First-principles data

BaZrPd2Sb2 [#164], (11-20) facet, 9.1 Å slab; DFT (PBEsol); electronic DOS in a window of about ±0.2 eV centered on the Fermi energy: 0.438 states/eV per atom
NiAu2Zn [P4/mmm], neutral N interstitial, 32-atom cell, from the pure elements; hybrid DFT (HSE06) (remark: doubtful: it includes the strain energy of another functional's geometry); formation energy E_f: 2.54 eV
La2MnZnN [#123], neutral Zn-on-La antisite, vs. pure elements, 30 atoms/cell; r2SCAN+rVV10 (remark: doubtful: it includes the strain energy of another functional's geometry); formation energy E_f: 2.76 eV
Ti5Pd [Cmmm], W substituting for Ti (site 2 of 3), 1 in 20; SOGGA; electronic DOS in a window of about ±0.4 eV centered on the Fermi energy: 1.432 states/eV per atom
Ti5O2, (001) film, about 8 Å thick, with V for the outermost Ti; hybrid DFT (HSE06); electronic DOS in a window of about ±0.2 eV centered on the Fermi energy: 0.461 states/eV per atom
TiTaC2 [#164], (10-10) facet, 6.3 Å slab; DFT (r2SCAN); E_vac − EF: 4.06 eV
Sc2RhPd [#123], (110) facet, 11.3 Å slab; v2-sregTM; electronic DOS in a window of about ±0.2 eV centered on the Fermi energy: 0.647 states/eV per atom
NaLiB2C2 [#25]; LAK; enthalpy of mixing ΔH_mix from the P-6m2 end members NaBC and LiBC: 34.27 meV/atom
CoPt, (10-10) film, thickness: approx. 9 Å; DFT (r2SCAN); net spin moment: 1.20 Bohr magnetons per atom
double perovskite Sr2CaWO6 [#14], S substitutional on O (site 1 of 3), substitution level 1/24; hybrid DFT (HSE06); ΔE_sub: 3.52 eV
MnC2O6 [#148], sheet, 1-layer; HISS; electron affinity: 5.90 eV
AlGaNb2O8 [#2]; HSE06+BSE; binding energy E_bind of the lowest momentum-direct exciton: 0.582 eV; refractive index at λ = 589 nm from the Bethe–Salpeter equation: 2.325